First-principles data

crystal	space group	case	theory	remark	result
luzonite Ga3AlAs4	P-43m	Sr on Ga's site, an ordered alloy	HSE	this charge state isn't settled	distance from the Sr atom to its nearest neighbour, As (charge +1) 2.88 Å; displacement of the Sr atom from the lattice site (charge +1) 0.70 Å
clean Ag(111) surface	-	Cl atom (bonded to 3 Ag of the surface) of the adsorbed product of the step MoCl5 → MoCl4* + Cl*, surface coverage 0.87 nm⁻²	RPBE ΔSCF on r2SCAN+rVV10 geometries	its lab check passed, but had no case like this; may be in another magnetic state; the product may have lower forms	core-level Cl 2p3/2 binding energy (from the Fermi level, calibrated to one measured line) 196.68 eV
the aqueous reaction SiF3(NHCH3) + H3PO4 → CH3(NH2) + SiF3(OP(O)(OH)2)	-	undissociated molecules at 1 mol/L in pure water, no explicit solvent	DLPNO-CCSD(T)/CBS//B3LYP-D4 plus ωB97M-V/SMD solvation	checked against only a few measurements	Gibbs energy of reaction at 25 °C -17.5 kJ/mol
diamond-cubic Ge	-	Sn–S defect pair (Sn(Ge)–S(Ge)), spin magnetic moments of 1 and 0 μB in charge states +1 and 0, respectively	HISS	it has rearranged away from the named sites; one vibration describes it poorly; such barriers missed their lab check, and real ones can be far lower	classical capture barrier from the configuration-coordinate curves (hole capture at charge 0) 0.00 eV
a-Ru60Si15O25	-	liquid-quenched	GGA-PBEsol	its elements have begun to separate, so it may depend on the cell's size; not fully relaxed; a learned potential made the glass	shortest distance from Si to the nearest Si 2.71 Å; shortest distance from Si to the nearest O 1.59 Å; shortest distance from Si to the nearest Ru 2.26 Å; shortest distance from O to the nearest O 2.33 Å; shortest distance from O to the nearest Ru 1.89 Å; shortest distance from Ru to the nearest Ru 2.35 Å
(100) face of β-ZrF4	-	ligand transfer F* + SiFCl3 → Cl* + SiF2Cl2, which hands Cl to a top Zr atom (originally bonded to 6 F), A = 1.54 nm² per surface cell	r2SCAN+rVV10	not checked against measurements; the product has a lower form	reaction energy (from the separated reactants to the separated products) 0.03 eV; desorption energy of the gaseous product 0.70 eV
pristine Cu2O(111)	-	Cl atom (in CH3AlCl; bonded to Al, and to Cu of the surface) of reacted AlMe2Cl (split into CH3AlCl (on Cu and O) and CH3O (with O from the slab, with no bond to the surface)), surface coverage 0.81 nm⁻²	r2SCAN ΔSCF on r2SCAN+rVV10 geometries	its lab check passed, but had no case like this; another termination may be more stable; the surface is metastable, as it has a lower form; other products may be lower	core-level Cl 2p3/2 binding energy (from the vacuum level of the adsorbate-free surface, calibrated to one measured line) 204.84 eV
α-Al2O3	R-3c	Cl on O's site next to interstitial O, charge 0, spin 1/2, about C1 symmetry, nucleus: Cl with 4 Al at 2.16 to 2.31 Å, part of the defect, 3.12 Å from the atom with the most spin	PBEsol on HSE06 geometries	this charge is never the stable one; the isotropic part lacks core polarization; in a test radical the isotropic part was over 25% off the all-electron value	isotropic ³⁵Cl hyperfine coupling a -2.31 MHz; axial ³⁵Cl hyperfine coupling b (A∥ = a + 2b) 0.15 MHz
bare GaN(10-10)	-	reaction ZnEt2 → ZnEt* + Et* (dissociative adsorption), lateral cell size 0.99 nm²	HSE06-D3(BJ)//r2SCAN+rVV10	not checked against measurements	reaction energy (from the separated reactants to the product) -2.88 eV; reaction energy (from the separated reactants to the product, at the best site found) -2.96 eV
hydroxylated (0001) slab of wurtzite ZnO (bridging OH: 5.6 nm⁻²)	-	Si atom (in ClH2Si; bonded to 2 H and Cl, and to O of the surface) of reacted SiH2Cl2 (split into ClH2Si (on O) and Cl (on Zn)), surface coverage 0.92 nm⁻²	HSE06 ΔSCF on r2SCAN+rVV10 geometries	its lab check passed, but had no case like this; the slab has an unscreened polarization field; the slab's own field lowers the top's lines by roughly 0.2 eV against the substrate's; other products may be lower	core-level Si 2p3/2 binding energy (from the vacuum level of the adsorbate-free surface, calibrated to one measured line) 105.04 eV
silylation channel of the gas-phase WOF4 + SiH2Cl2 reaction leading to WO(SiHCl2)F3 + HF	-	-	transition-state theory with Eckart tunneling on ωB97M-V//ωB97X-D3(BJ) (ωB97X-V for some structures)	not checked against measurements	log10 of the rate constant in cm³ molecule⁻¹ s⁻¹ (100 °C, high-pressure limit) -43.0; log10 of the rate constant in cm³ molecule⁻¹ s⁻¹ (200 °C, high-pressure limit) -36.9; log10 of the rate constant in cm³ molecule⁻¹ s⁻¹ (300 °C, high-pressure limit) -33.0; log10 of the rate constant in cm³ molecule⁻¹ s⁻¹ (400 °C, high-pressure limit) -30.1
clean Mo(110) surface	-	band of the rock of CH3 bonded to Mo and Si (the 3rd highest in wavenumber of 3 such; one mode per cell) at the reacting site after the step SiHMe3 → SiMe3* + H*, A_cell = 1.1 nm²	rev-vdW-DF2	such values missed their lab check in r2SCAN+rVV10; the product may have lower forms	harmonic wavenumber 692 cm-1
initially clean Al(111) with 14.5 F atoms added per nm²	-	recoil ejection of AlF from the surface, outward-normal kick to the whole AlF group, 1 Al-Al and 4 Al-F bonds to the surface, Al 1.46 Å below the highest atom, 0.83 nm² cell, 0 K, one trajectory, 8.315 eV recoil	r2SCAN molecular dynamics	-	gain in potential energy (at 9 fs) 1.56 eV; gain in potential energy (at 20.97 fs) 4.14 eV; gain in potential energy (at 34.83 fs) 4.77 eV; gain in potential energy (at 55.68 fs) 4.89 eV; gain in potential energy (at 79.76 fs) 5.49 eV; gain in potential energy (at 105.59 fs) 5.28 eV
amorphous Ga2O3	-	O atom (bonded to 3 Ga; 2.89 Å from the defect) (the lower in shift of 2 such) at an O vacancy holding one H (charge +1; as H on metal; the missing O was bonded to 3 Ga; nearest metals Ga at 1.7 Å, Ga at 1.9 Å, Ga at 2.8 Å, Ga at 2.9 Å and Ga at 3.2 Å)	r²SCAN	not checked against measurements; a learned potential made the glass; without the cell's charged background, about 0.2 eV higher per unit of positive charge; with the core hole its sign may differ	initial-state O 1s binding-energy shift (relative to its element's mean in the defect-free film) 0.01 eV; initial-state O 1s binding-energy shift (relative to the same atom without the defect) 0.11 eV
regular Al-O bond near the interface of amorphous Al2O3 on SnO(001)	-	1.5 Å into the amorphous Al2O3 from interface 1, total charge 0, reaction: Al-O + H2 → Al-H + H-O	RPBE + transition-state theory with a kT/h prefactor	one path at one site in one model; not checked against measurements	log10 of the zero-point-corrected forward rate per second (at 125 °C) 7.8; log10 of the zero-point-corrected forward rate per second (at 400 °C) 10.1; log10 of the zero-point-corrected reverse rate per second (at 125 °C) 8.0; log10 of the zero-point-corrected reverse rate per second (at 400 °C) 10.2
a-In-Zn-O (cation ratio In:Zn = 1:5)	-	O atom (neighbours Zn at 1.98 Å (which has 4 O), Zn at 2.00 Å (4 O), In at 2.08 Å (5 O), In at 2.29 Å (6 O)), quenched sample no. 5, free of defects, convolved with a 1 eV broadening function, energies calibrated on the observed peak of ZnO	LAK with a full core hole on r2SCAN geometries	not checked against measurements; a learned potential made the glass	peak cross-section of the O K-edge absorption (1st of 2 peaks) 0.80 Mb; peak cross-section of the O K-edge absorption (2nd of 2 peaks) 1.04 Mb
hydroxylated α-cristobalite SiO2(101) with 4.9 single silanols per nm²	-	reaction O-WCl4* + BH3 → O-WHCl3* + BH2Cl (ligand swap with a co-reactant; following O-H* + WCl5 → O-WCl4* + HCl; the grafted W is bonded to one O and one OH of the surface), lateral cell area of 1.63 nm²	RPBE//r2SCAN+rVV10	not checked against measurements; a lower path may exist	activation barrier (from the adsorbed state) 0.73 eV; transition-state energy (relative to the separated reactants) -0.19 eV; reverse barrier (from the adsorbed state) 0.57 eV; overall barrier (largest rise from any state to a later one, desorption included) 0.73 eV
2H-AlN	-	W replacing Al (W(Al)), in the q = +3 charge state	r2SCAN + T-matrix	not checked against measurements; the defect's scattering is probably a little low; a charged defect's resonance can depend on the cell's size	lowest resonant phonon-scattering frequency (sharp or broad, from the scattering phase shifts) 3.5 THz
O dangling bond (backed by one Al) with added H near the interface of amorphous Al2O3 on monolayer MoS2	-	z = 0.3 Å into amorphous Al2O3, with z = 0 at interface 2	HISS	one site in one model; includes a wider rearrangement of the stack; a lower structure may be missing; not checked against measurements	passivation reaction energy (negative if exothermic) exchanging atoms with H2 molecules (Fermi level at mid-gap of monolayer MoS2) -1.92 eV
bilayer of GaSe-type GaInSe2 (Se-In-Ga-Se from the bottom) on GaSe-type GaInSe2 (Se-Ga-In-Se from the bottom) sliding from AbbA BccB to AbbA CaaC stacking	-	sites labeled bottom to top, uppercase for anions and lowercase for cations	LDA	not checked against measurements	energy of a shear domain wall (Frenkel-Kontorova model) 0.655 eV/nm; energy of a tensile domain wall (Frenkel-Kontorova model) 1.079 eV/nm; width of a tensile domain wall (Frenkel-Kontorova model) 6.33 nm
baddeleyite (ZrO2)	-	Sc–C defect pair (Sc(Zr)–C(O)), charge +1, spin 1, on the O site with 3 Zr at a mean 2.09 Å, about C1 symmetry, nucleus: Zr with 6 O at 2.10 to 2.23 Å and 1 C at 2.37 Å, 2.37 Å from the atom with the most spin	r2SCAN on HSE06 geometries	the isotropic part lacks core polarization; in a test radical the isotropic part was over 25% off the all-electron value	axial ⁹¹Zr hyperfine coupling b (A∥ = a + 2b) -5.75 MHz
Al3Sc	Pm-3m, No. 221	randomly distributed Cu_Al substitutional defects, 5.8 defects per 100 lattice sites, i.e. 8% of the Al sublattice	GGA-PBEsol	-	density 3.35 g/cm³; volume change from the perfect crystal with as many sites (uncertain by 0.5 points or more) -1.6 %
Ni(CH3N(CH3)CH2C(CH3)O) adsorbate on Ni2Al3(10-11) with Al termination	-	-	optB88-vdW//rev-vdW-DF2	the same calculation in rev-vdW-DF2 missed its lab check	formation energy (against Ni(s), CH4(g), H2O(g), NH3(g) and H2(g)) 2.21 eV
HfZrO4	P21, No. 4	interstitial F (F(i)), alloy with ordered site occupancies	HSE	the guest may have taken a host atom's site; this charge state isn't settled	distance from the F atom to its nearest neighbour, Zr (charge +3) 2.21 Å
uncoated rutile-phase GeO2(110)	-	ordered monolayer of C6H6O (R-OH → RO* + H*, R = phenyl, H* on a surface anion), 4.2 molecules per square nanometre, with 3 in the computational cell	rev-vdW-DF2	not checked against measurements; sensitive to the slab's thickness; protons moved, so the layer isn't quite the equation's product	reaction energy per molecule (from the uncoated surface and the gas, negative if favourable) -1.45 eV; reaction energy per area (from the uncoated surface and the gas, negative if favourable) -6.1 eV/nm²
isolated Cl adatom on the bare InP(110) surface	-	-	transition-state theory on PBEsol with r2SCAN+rVV10's prefactor	the same calculation in r2SCAN+rVV10 missed its lab check on barriers	rate per path of hopping in the easiest direction (25 °C) 3.2e+07 s⁻¹; rate per path of hopping in the easiest direction (100 °C) 2.8e+08 s⁻¹; rate per path of hopping in the easiest direction (250 °C) 3.5e+09 s⁻¹; rate per path of hopping in the easiest direction (400 °C) 1.4e+10 s⁻¹
hydrogen-terminated silicon (110) with one Si-H bond per top-layer atom	-	etch step (*Si)(*SiH)SiI2 + HI(g) → (*Si)SiI3 + *SiH2 (HI breaking the Si-Si chain bond; once the site has reacted with 1 HI), 1.25 nm² slab model	r2SCAN+rVV10	not checked against measurements	adsorption energy before reaction (negative if bound) -0.26 eV
rock-salt CaO with 8 Be for Ca in 16 formula units	-	one quasi-random cell, stress-free, space group P1, pseudocubic axes a ≤ b ≤ c	GGA-PBEsol	not checked against measurements; the rock-salt cell is probably only metastable; the rock-salt cell is partly reconstructed; includes local shifts around the defects	mean polar displacement of Ca along a 0.144 Å; mean polar displacement of Ca along b 0.074 Å; mean polar displacement of Ca along c 0.183 Å; ionic polarization from formal charges 45.8 μC/cm²
InSb:Te (F-43m, N_Te = 9.0×10²⁰ cm⁻³, 6.25% of Sb sites)	-	neutral dopant superlattice, r2SCAN+rVV10 cell parameters of the undoped host	r²SCAN	the same calculation in HSE06 missed its lab check	change from spin-orbit coupling in the optical effective mass (undoped host with as many electrons in rigid bands) 1 %
adsorbed TaBr5 on Si-terminated TaSi2(10-12) carrying 6.5 pre-adsorbed I per nm²	-	lateral cell area: 1.53 nm²	rev-vdW-DF2	this method missed its lab check on clean surfaces; the surface itself rearranges; an adsorbed state may be short-lived; the search may have missed a lower arrangement of the layer	adsorption energy (negative if bound) -0.61 eV
Ru(C2H5)Cp(CO)2* → Ru(C2H4)Cp(CO)2* + H* on Ru(10-15) precovered with 8.9 NH per nm²	-	lateral cell area: 1.69 nm²	harmonic transition-state theory on r2SCAN+rVV10//rev-vdW-DF2	the same calculation in rev-vdW-DF2 missed its lab check on clean surfaces' barriers; may be too fast, as any rise to the separated fragments isn't counted	log10 of the forward rate constant in s⁻¹ (200 °C) 5.8; log10 of the forward rate constant in s⁻¹ (300 °C) 7.0; log10 of the forward rate constant in s⁻¹ (400 °C) 7.8; log10 of the reaction probability per collision from the gas (300 °C, if the layer doesn't block it) 0.0
gaseous SbMe(NEt2)	-	name: (diethylamido)(methyl)antimony	ωB97M-V//ωB97X-D3(BJ)	not checked against measurements	adiabatic electron affinity 0.97 eV